| Compound | Space group | System | Theory | DOS within ~0.4 eV of EF [states/eV per atom] |
|---|---|---|---|---|
| tetragonal Ga2Ta3 | No. 127 | silicon dopant on a gallium site (Si_Ga), 25% Si substitution | revPBE | 0.321 |